{"compound": "AsTeCl", "space_group": "P63mc, #186", "method": "rev-vdW-DF2", "calculated smallest direct gap [eV]": 1.073}
{"compound": "indium antimonide (InSb)", "system": "-2% uniaxial strain along [110]", "method": "DFT-HSE06", "energy relative to the unstrained cell [meV/atom]": 3.179}
{"compound": "Au-Cu compound Au3Cu5", "space_group": "Cmmm, #65", "system": "+2.4% biaxial strain in the (001) plane", "method": "r²SCAN+SOC", "volume [Å³ per atom]": 13.9}
{"compound": "Ti-Au-Al compound TiAuAl", "space_group": "Immm, #71", "method": "DFT-r2SCAN", "volume [Å³ per atom]": 16.2}
{"compound": "antiperovskite Sr3NSb", "space_group": "Pm-3m", "system": "-2% biaxial strain in the (001) plane", "method": "SevenNet-l3i5 (machine-learned potential)", "energy relative to the unstrained cell [meV/atom]": 7.225, "mean in-plane stress, positive in tension [GPa]": -2.103}
{"compound": "Sr-Sc-Ag compound SrScAg5", "space_group": "I-4m2, #119", "method": "DFT-PBEsol", "elastic constant C33 [GPa]": 133.7, "elastic constant C44 [GPa]": 16.47, "Poisson's ratio (Hill average)": 0.355, "longitudinal speed of sound in a polycrystal [km/s]": 3.702, "transverse speed of sound in a polycrystal [km/s]": 1.758, "elastic Debye temperature [K]": 215.3}
{"compound": "W2SO5", "space_group": "P4mm", "system": "+1.5% biaxial strain in the (110) plane, other dimensions held", "method": "DFT-r2SCAN", "remark": "without LO-TO splitting", "highest zone-center phonon [cm⁻¹]": 1045}
{"compound": "ordered CdBeS1.5Se0.5", "space_group": "Pmm2, #25", "method": "DFT-PBEsol", "static dielectric constant": 9.5}
{"compound": "CoSnSi", "space_group": "P21/m", "method": "DFT-HSE06", "density of states within about 0.2 eV of the Fermi level [states/eV per atom]": 0.220}
{"compound": "vanadium palladium nitride (V2PdN)", "space_group": "R3m, #160", "method": "DFT-PBEsol", "phonon-limited resistivity at 300 K [μΩ cm]": 22.4}
{"compound": "CaRhAl4Si2", "space_group": "P4/mmm", "method": "DFT-PBEsol", "elastic constant C33 [GPa]": 179.5, "elastic constant C44 [GPa]": 63.57, "Poisson's ratio (Hill average)": 0.255, "longitudinal speed of sound in a polycrystal [km/s]": 6.893, "transverse speed of sound in a polycrystal [km/s]": 3.951, "elastic Debye temperature [K]": 502.3}
{"compound": "Mg-Zr-Ga compound MgZrGa2", "space_group": "P4/mmm, #123", "method": "DFT-r2SCAN", "calculated band gap [eV]": 0.00}
{"compound": "PbGaIO6", "space_group": "P312, #149", "method": "DFT-r2SCAN", "calculated smallest direct gap [eV]": 2.689}
{"compound": "strontium cadmium oxide (SrCdO2)", "space_group": "P4/mmm, #123", "method": "HSE12s", "remark": "doubtful", "calculated smallest direct gap [eV]": 1.409}
{"compound": "Mg3Cu2Ag3", "space_group": "P-62m", "system": "on the lattice of Mg3Pd2Ag3", "method": "TPSS", "density of states within about 0.2 eV of the Fermi level [states/eV per atom]": 0.325}
{"compound": "rubidium thallium indium bromide (Rb2TlInBr4)", "space_group": "P2/m, #10", "method": "mTASK", "remark": "doubtful", "hole mass (harmonic mean over directions) [m_e]": 3.046}